Computed values

optB88-vdW//r2SCAN+rVV10 predicts that the reaction O-H* + MoO2Cl2 → O-MoO2Cl* + HCl at a full inhibitor layer of aniline (bound by aniline + NH2* → C6H6N* + NH3; 3.8 per nm²), less one molecule per cell, on aminated m-HfO2(001) (3.8 μ-NH2 and 3.8 μ-OH per nm²) (A = 1.06 nm² per cell) (remark: not checked against measurements; the slab has a lower form) has a net reaction energy with reactants and products at infinite separation of -0.69 eV. optB88-vdW//r2SCAN+rVV10 gives an inhibitor layer of tris(dimethylamino)(methyl)silane (bound by SiMe(NMe2)3 → SiC7H20N3* + ½ H2) on bare TiN(100) slab (A = 1.78 nm² per cell) (remark: r2SCAN+rVV10 missed its lab check on layers' densities and losses; its electronic state is in doubt; this layer may not form) a coverage at saturation, defined by site exhaustion or by further molecules gaining over 0.5 eV less than the first of 1.1 molecules per nm².